DFT results

Ba2Au3Sn4Ge (P-4m2), neutral Sn-on-Au antisite (5-fold site), 30-atom cell
functional: r2SCAN+SOC
density of states within about 0.4 eV of the Fermi level: 0.325 states/eV per atom

Mo₂Te₈TiW (P6̄m2), Te-site Sb (SbTe) (site 1 of 4), 1 out of 24
functional: r2SCAN+rVV10
density of states within about 0.4 eV of the Fermi level: 0.317 states/eV per atom